Calculated properties

Calculations on the reactant complex of the gas-phase reaction HfCl4 + Si(OH)3(Si(OH)3) → Hf(Si(OH)3)Cl3 + SiCl(OH)3 (singlet; second reactant: a molecular model of an oxygen vacancy, which is an Si-Si bond; surface modeled: silica) with ωB97X-D3(BJ) yield a r_Hf–Cl (bond cleaved in the reaction) of 2.47 Å, a Hf-Cl Mayer bond order (bond broken by the reaction) of 0.73, a length of the Si-Si bond cleaved in the reaction of 2.32 Å, a MBO(Si–Si), bond broken by the reaction of 0.89, a Hf-Si internuclear distance for the bond formed in going from reactants to products of 3.51 Å and a MBO of the Hf–Si bond that forms in the reaction of 0.00.